First-principles data

Task: estimate the hybrid DFT (HSE06) result for PuGa in R-3m (remark: not the ground state).
Answer: calculated energy band gap 0.00 eV

Q: What does PET-MAD-S 1.6+D3(BJ) (machine-learned potential) give for MgCd3Zn6S10 in Pm (remark: without LO-TO splitting)?
A: The maximum zone-center phonon frequency (no LO-TO splitting) is 394 cm-1.

Task: estimate the DFT (PBEsol) result for InGaAs2 in P-4m2 (on the lattice of InGaSb2).
Answer: G_VRH 23.76 GPa, VRH-averaged elastic modulus E 48.94 GPa, elastic tensor component C11 50.34 GPa, elastic tensor component C12 -2.98 GPa, elastic tensor component C13 4.14 GPa and elastic tensor component C33 44.92 GPa

Task: estimate the r2SCAN+D3(BJ) result for C5H5BrIN in P21/m.
Answer: calculated E_g^dir 2.426 eV

Q: What does DFT (PBEsol) give for Zr2Mo2CrC5 in R3m (uniaxial [0001] strain of -1%)?
A: The atomic volume is 10.7 Å^3/atom.

Q: What does DFT (PBEsol) give for UFe4C4 in I4/m?
A: The spin polarization P close to the Fermi level is 28.53 % and the largest atomic spin magnetic moment is 0.753 μB.

Q: What does DFT (PBEsol) give for Ni5Si in Cmmm ((001) biaxial strain, ε = -0.8%)?
A: The density of states within about 0.2 eV of the Fermi energy is 1.219 states/eV per atom, the spin polarization P close to the Fermi level is -13.71 %, the largest atomic spin magnetic moment is 0.095 μB, the ΔE vs. the undeformed cell is 1.180 meV atom⁻¹ and the mean in-plane stress (negative in compression) is -2.071 GPa.

Q: What does PET-OMAD-S (machine-learned potential) give for Ba3SSe2 in Immm?
A: The B_0 is 40 GPa.